Computed values

We ran PBE on SrMgTe4 in P21/c and found that its mean distance from the Sr site to its 6 nearest neighbours is 3.352 Å.